Computed values

crystal	space group	functional	result
Zr3InC2	P63/mmc	r2SCAN meta-GGA	single-crystal elastic constant C11 317 GPa; single-crystal elastic constant C12 77.0 GPa; single-crystal elastic constant C13 69.9 GPa; single-crystal elastic constant C33 260 GPa; single-crystal elastic constant C44 90.0 GPa
rhombohedral Ca₂Y₂Zn₃	R3̄m	r2SCAN meta-GGA	single-crystal elastic constant C11 74.3 GPa; single-crystal elastic constant C12 33.8 GPa; single-crystal elastic constant C13 18.7 GPa; single-crystal elastic constant C33 56.6 GPa; single-crystal elastic constant C44 26.6 GPa; single-crystal elastic constant C14 -1.1 GPa
monoclinic Y₂Ru₂Ge	C2/c	r2SCAN meta-GGA	single-crystal elastic constant C11 180 GPa; single-crystal elastic constant C12 87.5 GPa; single-crystal elastic constant C13 106 GPa; single-crystal elastic constant C22 150 GPa; single-crystal elastic constant C23 84.4 GPa; single-crystal elastic constant C33 168 GPa
TlBa2LaCu2O7	Pmm2	r2SCAN meta-GGA	single-crystal elastic constant C44 45.2 GPa; single-crystal elastic constant C55 69.9 GPa; single-crystal elastic constant C66 50.4 GPa
orthorhombic BaSrAuGe₂Si	Fmmm	r2SCAN meta-GGA	single-crystal elastic constant C44 29.7 GPa; single-crystal elastic constant C55 54.1 GPa; single-crystal elastic constant C66 30.5 GPa
monoclinic C₁₄H₁₂CoN₄	C2/c	r²SCAN+rVV10	single-crystal elastic constant C46 -0.6 GPa
Y2NiSn3	Cm	r2SCAN meta-GGA	single-crystal elastic constant C46 -21.4 GPa
monoclinic C₄H₁₆I₄N₂O₂Pb	P2₁/c	r²SCAN+rVV10	single-crystal elastic constant C11 27.5 GPa; single-crystal elastic constant C12 12.9 GPa; single-crystal elastic constant C13 10.2 GPa; single-crystal elastic constant C22 39.7 GPa; single-crystal elastic constant C23 10.2 GPa; single-crystal elastic constant C33 28.4 GPa
monoclinic AgSeS₂O₈	C2/m	r²SCAN+rVV10	single-crystal elastic constant C46 -3.7 GPa
monoclinic Zn₂WO₄	C2/c	r²SCAN+U	single-crystal elastic constant C44 51.9 GPa; single-crystal elastic constant C55 63.8 GPa; single-crystal elastic constant C66 33.6 GPa; single-crystal elastic constant C15 10.0 GPa; single-crystal elastic constant C25 14.8 GPa; single-crystal elastic constant C35 23.8 GPa
orthorhombic HfAsTe	Immm	r2SCAN meta-GGA	single-crystal elastic constant C44 65.6 GPa; single-crystal elastic constant C55 91.7 GPa; single-crystal elastic constant C66 52.8 GPa
Ca3CuZn3	C2/m	r2SCAN meta-GGA	single-crystal elastic constant C44 23.7 GPa; single-crystal elastic constant C55 16.2 GPa; single-crystal elastic constant C66 21.7 GPa; single-crystal elastic constant C15 -1.3 GPa; single-crystal elastic constant C25 3.2 GPa; single-crystal elastic constant C35 -3.0 GPa
monoclinic AgVO(AsO₄)	C2/c	r²SCAN+U	single-crystal elastic constant C11 148 GPa; single-crystal elastic constant C12 86.0 GPa; single-crystal elastic constant C13 68.2 GPa; single-crystal elastic constant C22 225 GPa; single-crystal elastic constant C23 87.8 GPa; single-crystal elastic constant C33 236 GPa
TlCuZrS3	Cmcm	r2SCAN meta-GGA	single-crystal elastic constant C11 119 GPa; single-crystal elastic constant C12 23.2 GPa; single-crystal elastic constant C13 19.3 GPa; single-crystal elastic constant C22 56.6 GPa; single-crystal elastic constant C23 21.7 GPa; single-crystal elastic constant C33 146 GPa
monoclinic LaAgGeTe₃	P2₁/m	r²SCAN+rVV10	single-crystal elastic constant C44 21.1 GPa; single-crystal elastic constant C55 17.5 GPa; single-crystal elastic constant C66 45.7 GPa; single-crystal elastic constant C15 -8.2 GPa; single-crystal elastic constant C25 -2.0 GPa; single-crystal elastic constant C35 -8.9 GPa
monoclinic Gd₂Cr₂C₃	C2/m	r2SCAN meta-GGA	single-crystal elastic constant C11 247 GPa; single-crystal elastic constant C12 97.1 GPa; single-crystal elastic constant C13 96.4 GPa; single-crystal elastic constant C22 218 GPa; single-crystal elastic constant C23 106 GPa; single-crystal elastic constant C33 253 GPa
orthorhombic LaCoCuAl₅	Imm2	r2SCAN meta-GGA	single-crystal elastic constant C11 183 GPa; single-crystal elastic constant C12 66.3 GPa; single-crystal elastic constant C13 41.8 GPa; single-crystal elastic constant C22 184 GPa; single-crystal elastic constant C23 72.1 GPa; single-crystal elastic constant C33 158 GPa
monoclinic Ta₄In	C2/m	r2SCAN meta-GGA	single-crystal elastic constant C44 59.7 GPa; single-crystal elastic constant C55 47.9 GPa; single-crystal elastic constant C66 73.4 GPa; single-crystal elastic constant C15 -32.6 GPa; single-crystal elastic constant C25 34.4 GPa; single-crystal elastic constant C35 -1.9 GPa
monoclinic Au₂AlSn	P2₁/m	r2SCAN meta-GGA	single-crystal elastic constant C46 -0.7 GPa
LiH2C5O4	P-1	r2SCAN meta-GGA	single-crystal elastic constant C11 33.9 GPa; single-crystal elastic constant C12 16.1 GPa; single-crystal elastic constant C13 13.4 GPa; single-crystal elastic constant C22 52.2 GPa; single-crystal elastic constant C23 23.0 GPa; single-crystal elastic constant C33 35.6 GPa
triclinic C₁₁H₁₈EuI₂N₄O₃	P1̄	r²SCAN+rVV10	single-crystal elastic constant C24 2.5 GPa; single-crystal elastic constant C25 1.0 GPa; single-crystal elastic constant C26 2.1 GPa; single-crystal elastic constant C34 0.5 GPa; single-crystal elastic constant C35 1.4 GPa; single-crystal elastic constant C36 1.8 GPa
orthorhombic Sr₃TeS₂	Immm	r²SCAN+rVV10	single-crystal elastic constant C11 87.4 GPa; single-crystal elastic constant C12 15.1 GPa; single-crystal elastic constant C13 38.8 GPa; single-crystal elastic constant C22 105 GPa; single-crystal elastic constant C23 14.4 GPa; single-crystal elastic constant C33 86.9 GPa
tetragonal Ba₃InS₄Cl	I4/mcm	r²SCAN+rVV10	single-crystal elastic constant C11 68.4 GPa; single-crystal elastic constant C12 26.3 GPa; single-crystal elastic constant C13 31.1 GPa; single-crystal elastic constant C33 82.7 GPa; single-crystal elastic constant C44 29.7 GPa; single-crystal elastic constant C66 26.5 GPa
orthorhombic ZnMnInS₄	Imma	r2SCAN meta-GGA	single-crystal elastic constant C44 45.8 GPa; single-crystal elastic constant C55 43.5 GPa; single-crystal elastic constant C66 2.6 GPa